Computed values

compound  case  method  remark  ¹¹⁵In nuclear quadrupole coupling constant (C_Q) [MHz]  asymmetry parameter of the nuclear quadrupole interaction
amorphous oxide with a metal composition of In:Ga:Zn = 5:1:3  In atom (bonded to 6 O; to 5 O without the defect; 3.40 Å from the defect) at an O vacancy (charge +2; the missing O was bonded to 3 In and 1 Zn; nearest metals In at 2.3 Å, In at 2.7 Å, Zn at 2.7 Å, In at 2.8 Å and In at 3.4 Å)  r2SCAN meta-GGA  such values missed their lab check, which had only other elements; a learned potential made the glass; includes a lasting rearrangement of the glass  -324  0.24